Q: What does r2SCAN+rVV10//rev-vdW-DF2 give for N2O(ads) → N2(ads) + O(ads) on Ru(0001) at a CH2CHCHCH2 precoverage of 2.0 nm⁻² (1.02 nm² cell) (remark: the same calculation in rev-vdW-DF2 missed its lab check on clean surfaces' barriers)?
A: The barrier height from the adsorbed reactant to the transition state is 0.21 eV, the activation energy of the reverse reaction from the separately adsorbed products is 2.99 eV and the transition-state energy referenced to the vapour-phase reactant is -1.46 eV.

Task: estimate the r2SCAN+rVV10//rev-vdW-DF2 result for the reaction MoOCl4* → MoCl4* + O* on Si-terminated Mo3Si(110) precovered with 7.4 Cl per nm² (1.35 nm² cell) (remark: the same calculation in rev-vdW-DF2 missed its lab check on clean surfaces' barriers; the layer rearranges into a higher form than its reference, and a lower one may exist).
Answer: barrier height from the adsorbed reactant to the transition state 1.28 eV

Q: What does rev-vdW-DF2 give for Al(CH3)Cl* → AlCl* + CH3* on Co(0001) (remark: this method missed its lab check)?
A: The barrier height from the adsorbed reactant to the transition state is 0.38 eV.

Q: What does r2SCAN+rVV10//rev-vdW-DF2 give for the reaction SiH3N(CH3)2* → SiH2N(CH3)2* + H* on Si-terminated PtSi(011) (axes b < a < c) precovered with 6.3 Cl per nm² (1.58 nm² cell) (remark: the same calculation in rev-vdW-DF2 missed its lab check on clean surfaces' barriers)?
A: The barrier height from the adsorbed reactant to the transition state is 0.90 eV and the transition-state energy referenced to the vapour-phase reactant is 0.53 eV.

Task: estimate the RPBE//rev-vdW-DF2 result for SiFCH3* → CH3* + SiF* on Pt(111).
Answer: barrier height from the adsorbed reactant to the transition state 0.73 eV

Task: estimate the rev-vdW-DF2 result for the reaction HfH(cyclo[CCHCHCHCH])(NH)* → HfH(NH)* + cyclo[CCHCHCHCH]* on Hf/N-terminated HfN(100) (remark: this method missed its lab check; a much lower path may exist).
Answer: barrier height from the adsorbed reactant to the transition state 2.27 eV

Q: What does r2SCAN+rVV10//rev-vdW-DF2 give for the SiH4* → SiH3* + H* step on Si-terminated t-MoSi2(112) at a CO precoverage of 9.7 nm⁻² (1.24 nm² cell) (remark: the same calculation in rev-vdW-DF2 missed its lab check on clean surfaces' barriers; the surface itself rearranges; an adsorbed state may be short-lived; the layer has a lower arrangement that the search missed; may include a further rebuilding of the surface; the top lies below the separated reactants or products)?
A: The barrier height from the adsorbed reactant to the transition state is 1.02 eV.

Task: estimate the RPBE//rev-vdW-DF2 result for the reaction MoCp2Cl2* → MoCp2Cl* + Cl* on Mo(110) precovered with 11.4 Si per nm² (1.75 nm² cell) (remark: the surface itself rearranges; the reactant is unbound in this method, so this means little).
Answer: barrier height from the adsorbed reactant to the transition state 0.02 eV

Task: estimate the rev-vdW-DF2 result for the reaction ScCp2Cl* → ScCp2* + Cl* on Al/Sc-terminated Al3Sc(111) precovered with 6.9 CH3 per nm² (2.03 nm² cell) (remark: this method missed its lab check on clean surfaces' barriers).
Answer: barrier height from the adsorbed reactant to the transition state 1.05 eV and transition-state energy referenced to the vapour-phase reactant 0.28 eV

Q: What does rev-vdW-DF2 give for the reaction Al(N(CH3)2)(Me-amd)* → Al(N(CH3)2)* + Me-amd* on Al-terminated Ni2Al3(10-11) (Me-amd: N,N'-dimethylacetamidinate) (remark: this method missed its lab check)?
A: The barrier height from the adsorbed reactant to the transition state is 0.74 eV.

Q: What does RPBE//rev-vdW-DF2 give for the reaction Ni(tmeda)Cl2* → Ni(tmeda)Cl* + Cl* on Ni/Si-terminated NiSi(111) precovered with 2.6 H per nm² (1.54 nm² cell, tmeda: tetramethylethylenediamine) (remark: an adsorbed state may be short-lived; may be bound too weakly, as this method favours another spin)?
A: The barrier height from the adsorbed reactant to the transition state is 0.17 eV.

Q: What does optB88-vdW//rev-vdW-DF2 give for the reaction AlH2I* → AlHI* + H* on Al/Cu-terminated θ-CuAl2(101) (remark: the same calculation in rev-vdW-DF2 missed its lab check)?
A: The barrier height from the adsorbed reactant to the transition state is 0.20 eV and the transition-state energy referenced to the vapour-phase reactant is -1.38 eV.

Q: What does r2SCAN+rVV10//rev-vdW-DF2 give for dissociation of adsorbed SiH3CH3 into SiH2CH3* and H* on Si-terminated TaSi2(10-12) bearing 3.9 N(CH3)2 per nm² (1.53 nm² cell) (remark: the same calculation in rev-vdW-DF2 missed its lab check on clean surfaces' barriers; an adsorbed state may be short-lived; the surface itself rearranges; the layer rearranges into a higher form than its reference, and a lower one may exist; getting through the layer probably has a higher barrier; the top lies below the separated reactants or products)?
A: The barrier height from the adsorbed reactant to the transition state is -0.06 eV.

Task: estimate the r2SCAN+rVV10//rev-vdW-DF2 result for the reaction Ir(MeCp)(cod)* → Ir(cyclo[CCH2CH2CHCHCH2CH2CH])(MeCp)* + H* on Ir(111) precovered with 5.0 O per nm² (1.61 nm² cell, cod: 1,5-cyclooctadiene) (remark: the same calculation in rev-vdW-DF2 missed its lab check on clean surfaces' barriers).
Answer: barrier height from the adsorbed reactant to the transition state 0.81 eV

Task: estimate the optB88-vdW//rev-vdW-DF2 result for CHCCC* → CCCC* + H* on the Sc/Si-terminated ScSi(010) surface (lattice constants c < a < b) (remark: the same calculation in rev-vdW-DF2 missed its lab check).
Answer: barrier height from the adsorbed reactant to the transition state 1.27 eV

Task: estimate the r2SCAN+rVV10//rev-vdW-DF2 result for the decomposition of surface-bound Si2H6 to surface-bound SiH3SiH2 and H on Si-terminated IrSi(011) (b < a < c) bearing an Si precoverage of 7.6 per nm² (1.57 nm² cell) (remark: the same calculation in rev-vdW-DF2 missed its lab check on clean surfaces' barriers).
Answer: barrier height from the adsorbed reactant to the transition state 0.13 eV, activation energy of the reverse reaction from the separately adsorbed products 1.43 eV and transition-state energy referenced to the vapour-phase reactant -0.33 eV

Q: What does optB88-vdW//rev-vdW-DF2 give for the reaction RhF3* → RhF2* + F* on Al/Rh-terminated RhAl(110) precovered with 3.0 Cl per nm² (1.01 nm² cell) (remark: the same calculation in rev-vdW-DF2 missed its lab check on clean surfaces' barriers; the saddle has no imaginary mode on a rigid slab; the saddle is mainly another motion than the bond's breaking; further bonds break past the saddle)?
A: The barrier height from the adsorbed reactant to the transition state is 0.38 eV and the activation energy of the reverse reaction from the separately adsorbed products is 0.66 eV.

Task: estimate the rev-vdW-DF2 result for the reaction ZrCpCl3* → ZrCpCl2* + Cl* on Si-terminated ZrSi2(021) (axes c < a < b) (remark: this method missed its lab check; the barrier may be too low, as DFT didn't follow the whole path).
Answer: barrier height from the adsorbed reactant to the transition state 0.13 eV and transition-state energy referenced to the vapour-phase reactant -1.42 eV

Q: What does RPBE//rev-vdW-DF2 give for the reaction Rh(C2H4)2(acac)* → Rh(CH3C(O)CHC(CH2)O)(C2H4)2* + H* on Rh(211) precovered with 11.2 B per nm² (1.78 nm² cell, acac: acetylacetonate)?
A: The barrier height from the adsorbed reactant to the transition state is 0.82 eV and the transition-state energy referenced to the vapour-phase reactant is 0.92 eV.

Q: What does RPBE//rev-vdW-DF2 give for adsorbed CC(O)CC(CF2)O → adsorbed CCCC(CF2)O + adsorbed O on η2-CuAl(001) with Al/Cu termination, lattice axes labelled so that b < c < a (remark: the surface itself rearranges)?
A: The barrier height from the adsorbed reactant to the transition state is 1.19 eV.

Task: estimate the rev-vdW-DF2 result for W(C2H5)F* → WF* + C2H5* on W(110) (remark: this method missed its lab check).
Answer: barrier height from the adsorbed reactant to the transition state 0.75 eV

Q: What does r2SCAN+rVV10//rev-vdW-DF2 give for the reaction SiH3N(C(CH3)(NCH(CH3)2))(CH(CH3)2)* → iPr-amd* + SiH3* on Ni-terminated δ-Ni2Si(100) (axes b < a < c) (iPr-amd: N,N'-diisopropylacetamidinate) (remark: the same calculation in rev-vdW-DF2 missed its lab check; a lower, chelated state may have been missed; it probably has a faster way to split)?
A: The barrier height from the adsorbed reactant to the transition state is 0.94 eV.

Task: estimate the optB88-vdW//rev-vdW-DF2 result for the Si3H8* → SiH3SiH2SiH2* + H* elementary reaction on Si-terminated CoSi2 ((111) facet) with 3.4 ethylcyclopentadienyl groups per nm² preadsorbed (1.49 nm² cell) (remark: the same calculation in rev-vdW-DF2 missed its lab check on clean surfaces' barriers; the layer has a lower arrangement that the search missed; the barrier may be too high, as the path starts above the reactants' lowest state).
Answer: barrier height from the adsorbed reactant to the transition state 2.03 eV and transition-state energy referenced to the vapour-phase reactant 1.40 eV

Q: What does RPBE//rev-vdW-DF2 give for the reaction Ru(acac)2* → Ru(acac)* + acac* on Al/Ru-terminated RuAl(110) (acac: acetylacetonate) (remark: a much lower path may exist; DFT didn't follow the whole path)?
A: The barrier height from the adsorbed reactant to the transition state is 1.68 eV.